Q: What does ωB97X-D3(BJ) give for gaseous IrCp(CO)(PF3) (name: carbonyl(cyclopentadienyl)(trifluorophosphine)iridium)?
A: The vibrational zero-point energy is 2.863 eV.

Task: estimate the ωB97X-D3(BJ) result for gaseous ZrEtCl2 (name: dichloro(ethyl)zirconium).
Answer: vibrational zero-point energy 1.779 eV

Q: What does ωB97X-D3(BJ) give for gaseous Nb(vinyl)F4 (name: tetrafluoro(vinyl)niobium)?
A: The vibrational zero-point energy is 1.403 eV.

Q: What does ωB97X-D3(BJ) give for gaseous GaEt3⁻ (doublet, anion of: triethylgallium (TEGa)) (remark: the ion is at best metastable)?
A: The vibrational zero-point energy is 5.227 eV.

Q: What does ωB97X-D3(BJ) give for gaseous FeO(OH)2⁺ (quartet, cation of: dihydroxooxoiron) (remark: a ground state's spin is unsure)?
A: The vibrational zero-point energy is 0.759 eV, the lowest normal-mode frequency (harmonic) is 141 cm^-1 and the highest harmonic vibrational frequency is 3779 cm^-1.

Task: estimate the ωB97X-D3(BJ) result for gaseous SnCl3(OSiH3)⁻ (doublet, anion of: trichloro(siloxo)tin).
Answer: vibrational zero-point energy 0.879 eV

Task: estimate the ωB97X-D3(BJ) result for gaseous Ir(hfac)(CO)2⁻ (doublet, anion of: dicarbonyl(hexafluoroacetylacetonato)iridium).
Answer: vibrational zero-point energy 2.267 eV

Task: estimate the ωB97X-D3(BJ) result for gaseous Ga(MeCp)Me2 (name: dimethyl(methylcyclopentadienyl)gallium).
Answer: vibrational zero-point energy 4.995 eV